Simulation summary

r²SCAN run on GaCdAsSe (R3m, No. 160) finished: lowest optical phonon frequency at Γ (imaginary shown as negative) = 45.38 1/cm
PBEsol run on silver mercury tin sulfide (Ag2HgSnS4) (I-42m, No. 121), -1% uniaxial strain parallel to [001] (remark: without LO-TO splitting) finished: maximum zone-center phonon frequency (no LO-TO splitting) = 326 1/cm
r²SCAN run on CrCoNi3 intermetallic (Cm, No. 8) finished: average distance between Co and its 12 nearest neighbours = 2.492 Å, average distance between Ni and its 12 nearest neighbours = 2.490 Å
r²SCAN run on PtAuAg2 intermetallic (R3m, No. 160) finished: V/N = 16.6 Å3/atom
PET-OMat-S (machine-learned potential) run on Sc2AuAg3 (P4mm) finished: lowest optical phonon frequency at Γ (imaginary shown as negative) = 72.57 1/cm
TASK run on beryllium zinc selenide (BeZnSe2) (Pna21, No. 33) finished: calculated smallest direct gap = 4.221 eV
SevenNet-l3i5 (machine-learned potential) run on SrMgCu2 intermetallic (R3m, No. 160) finished: C44 = 9.98 GPa, Poisson's ratio (Hill) = 0.318, v_L (polycrystal) = 3.567 km s⁻¹, transverse acoustic velocity v_T in polycrystalline form = 1.843 km s⁻¹, Debye temperature (elastic) = 215.3 K
HSE06 run on B2Al4N5P (P3m1, No. 156) (remark: without LO-TO splitting) finished: maximum zone-center phonon frequency (no LO-TO splitting) = 1145 1/cm
PBEsol run on palladium gold oxide (PdAuO2) (R-3m, No. 166), in the unit cell of PdGaO2 finished: in-plane ρλ product = 11.58 10⁻¹⁶ Ω m², c-axis resistivity–mean free path product = 4.421 10⁻¹⁶ Ω m²
r²SCAN run on tin titanium oxide (SnTi2O) (Cmmm, No. 65) finished: E_f = -1.28 eV/atom
DD-r2SCANH run on CrBr2Cl (P1) finished: calculated band-gap energy = 3.54 eV
r²SCAN run on Al2AsSb (P-4m2, No. 115), -1% uniaxial strain parallel to [110] finished: mean transverse strain ε_trans = 0.325 %
r²SCAN run on Nb7Pt intermetallic (P4/mmm, No. 123) finished: calculated density = 9.977 g/cm^3, mean nearest-neighbor separation = 2.833 Å, length of lattice vector a = 6.503 Å, unit cell dimension c = 3.328 Å, ⟨d_NN⟩ (Pt site, 14-fold coordination) = 3.031 Å
r²SCAN run on Cd3S2Se (Immm, No. 71), at 1 GPa finished: calculated band-gap energy = 0.32 eV
MACE-MPA-0 (machine-learned potential) run on cesium potassium cobalt selenide (Cs2KCo3Se6) (C2/m, No. 12), under biaxial strain of +2.4% in the (100) plane finished: total energy per atom referenced to zero strain = 4.871 meV atom⁻¹, mean biaxial stress (tension positive) = 1.350 GPa
r²SCAN run on barium tantalum oxide (BaTa2O6) (C2/m, No. 12) finished: average electron effective mass = 1.11 m_0
MACE-MPA-0 (machine-learned potential) run on TiNb2Mo3 intermetallic (Cmm2, No. 35), under biaxial strain of +2.4% in the (100) plane finished: total energy per atom referenced to zero strain = 20.72 meV atom⁻¹, mean biaxial stress (tension positive) = 7.975 GPa
HSE06 run on RbMgBi intermetallic (P4/nmm, No. 129) finished: calculated band-gap energy = 0.87 eV
r²SCAN run on PdAuZn intermetallic (Cm, No. 8), -2.25% equibiaxial strain in (001), other strain components zero finished: DOS near E_F (about ±0.2 eV) = 0.208 states/eV per atom, total energy per atom referenced to zero strain = 18.05 meV atom⁻¹, mean biaxial stress (tension positive) = -8.957 GPa
LDA run on titanium manganese rhodium germanide (TiMnRhGe) (F-43m, No. 216), under biaxial strain of +1.6% in the (001) plane finished: V/N = 12.8 Å3/atom
r²SCAN run on platinum aluminum gallium germanide (Pt4AlGa3Ge4) (P-43m, No. 215) finished: length of lattice vector a = 5.957 Å, calculated density = 10.27 g/cm^3, mean nearest-neighbor separation = 2.568 Å, shortest Al–neighbor distance in the first coordination shell = 2.545 Å, first-shell Al bond distance (max.) = 2.545 Å
rSCAN run on molybdenum nitride (MoN2) (Fd-3m, No. 227) finished: V/N = 25.0 Å3/atom
r²SCAN run on YNiB2 (Amm2), +2.25% uniaxial strain along [100] finished: DOS near E_F (about ±0.2 eV) = 0.549 states/eV per atom, Fermi velocity averaged over the Fermi surface = 2.848 10⁵ m/s, total energy per atom referenced to zero strain = 3.651 meV atom⁻¹, tension-positive uniaxial stress = 3.717 GPa
HSE06 run on strontium copper oxide (Sr2CuO3) (Immm, No. 71), under uniaxial strain of +2% in the [001] direction, other dimensions fixed finished: lowest optical phonon frequency at Γ (imaginary shown as negative) = 111.8 1/cm
HSE06 run on Fe4As3PTe4 (P1, No. 1) finished: average distance between As and its 3 nearest neighbours = 2.319 Å
WC run on yttrium rhodium phosphide (YRhP) (P-62m, No. 189) finished: DOS near E_F (about ±0.2 eV) = 0.713 states/eV per atom
PBEsol run on MgIrZn2 (P4/mmm) finished: C13 = 113.7 GPa, C33 = 181.3 GPa, C44 = 80.26 GPa, free-carrier plasma energy averaged over all directions = 6.856 eV, ab-plane unscreened plasma frequency = 6.877 eV, ω_p ∥ c = 6.814 eV
PBEsol run on Bi2Ag2RbNa2K (Pm, No. 6) finished: bulk modulus B = 19 GPa
PBE0 run on Lu2Al2GaN5 (R-3m), -1.2% uniaxial strain along [1-100] finished: calculated smallest direct gap = 3.806 eV
r²SCAN run on Cd2SeTe (P3m1, No. 156) finished: V/N = 32.0 Å3/atom
LDA run on SrCaPt3Zn intermetallic (R3m, No. 160) finished: DOS near E_F (about ±0.2 eV) = 0.271 states/eV per atom
HSE06 run on Ga3Al4P6Bi (R3m, No. 160) finished: calculated band-gap energy = 0.00 eV